First-principles data

We ran r²SCAN on CaNiRhAs2 (I-4m2) and found that its V/N is 17.4 Å³ per atom.
We ran r2SCAN+U+rVV10 on monoclinic RbCdMnCl₅ (rubidium cadmium manganese chloride) (No. 15) and found that its electric field gradient Vzz at Mn is 1.77 ×10²¹ V/m², its η of the EFG at Mn is 0.90, its magnitude of e²qQ/h at the Mn site is 14.2 MHz and its position of the highest-frequency peak in the manganese NQR spectrum is 3.81 MHz.
We ran r²SCAN on orthorhombic TlCuZrF₇ (thallium copper zirconium fluoride) (No. 63) and found that its formation energy is -2.96 eV atom⁻¹.
We ran r²SCAN on monoclinic LaScPd₃ intermetallic (No. 14) and found that its palladium 4d occupation number per atom is 9.3 and its normalized first moment of the occupied Pd 4d projected density of states about EF is -3.22 eV.